According to LDA, ZnMgSi (No. 216) (remark: doubtful: it includes the strain energy of another functional's geometry) has an E_mix (ref. Mg₂Si and Zn₂Si, both Fm-3m) of -5.594 meV/atom.